a Fm-3m SrCl2(111)/P6_3/mmc BN(0001) junction was studied in r2SCAN+rVV10 with HSE06 band edges, where its valence-band edge of SrCl2 above that of BN equals -1.06 eV and its conduction-band edge of SrCl2 above that of BN equals 0.0709 eV.
Pm-3m RbCaF3(100) on Imma Zn2SnO4(001) [spinel (100)] was studied in r2SCAN+rVV10 with HSE06 band edges, where its valence-band edge of RbCaF3 above that of Zn2SnO4 equals -3.50 eV and its conduction-band edge of RbCaF3 above that of Zn2SnO4 equals 2.40 eV.
Within r2SCAN+rVV10 with HSE06 band edges, R-3m LaCuO2(01-12) on Pnma CaSnO3(010) is found to have a valence-band edge of LaCuO2 above that of CaSnO3 of 1.34 eV and a conduction-band edge of LaCuO2 above that of CaSnO3 of 0.949 eV.
P4/nmm BiOCl(001) on I41/a SrWO4(001) was studied in r2SCAN+rVV10 with HSE06 band edges, where its valence-band edge of BiOCl above that of SrWO4 equals 0.176 eV and its conduction-band edge of BiOCl above that of SrWO4 equals -2.41 eV.
Within r2SCAN+rVV10 with HSE06 band edges, a Fm-3m RbF(100)/P4_2/nmc HfO2(001) junction is found to have a valence-band edge of RbF above that of HfO2 of 1.39 eV and a conduction-band edge of RbF above that of HfO2 of 2.83 eV.
P63mc ZnO(10-10) on Imma Zn2SnO4(101) [spinel (111)] was studied in r2SCAN+rVV10 with HSE06 band edges, where its valence-band edge of ZnO above that of Zn2SnO4 equals 0.767 eV and its conduction-band edge of ZnO above that of Zn2SnO4 equals 0.473 eV.
a P4_2/mnm MgF2(100)/Fm-3m MgO(100) junction was studied in r2SCAN+rVV10 with HSE06 band edges, where its valence-band edge of MgF2 above that of MgO equals -4.87 eV and its conduction-band edge of MgF2 above that of MgO equals -1.93 eV.
a P2/c ScTaO4(110)/F-43m SiC(110) junction was studied in r2SCAN+rVV10 with HSE06 band edges, where its valence-band edge of ScTaO4 above that of SiC equals -2.55 eV and its conduction-band edge of ScTaO4 above that of SiC equals 1.02 eV.
a R-3m LaSb5O12(10-14)/Fd-3m Gd2Ti2O7(110) junction was studied in r2SCAN+rVV10 with HSE06 band edges (remark: 4f levels left out), where its valence-band edge of LaSb5O12 above that of Gd2Ti2O7 equals -0.703 eV and its conduction-band edge of LaSb5O12 above that of Gd2Ti2O7 equals -0.490 eV.
a Pnma SrZnO2(001)/P6_3/mmc MoSe2(0001) junction was studied in r2SCAN+rVV10 with HSE06 band edges, where its valence-band edge of SrZnO2 above that of MoSe2 equals -1.37 eV and its conduction-band edge of SrZnO2 above that of MoSe2 equals 1.08 eV.
Fm-3m Li2Se(110) on Pbam PbZrO3(100) was studied in r2SCAN+rVV10 with HSE06 band edges, where its valence-band edge of Li2Se above that of PbZrO3 equals 0.620 eV and its conduction-band edge of Li2Se above that of PbZrO3 equals 0.763 eV.
P41212 SiO2(100) on I23 Bi12GeO20(110) was studied in r2SCAN+rVV10 with HSE06 band edges, where its valence-band edge of SiO2 above that of Bi12GeO20 equals -1.89 eV and its conduction-band edge of SiO2 above that of Bi12GeO20 equals 2.30 eV.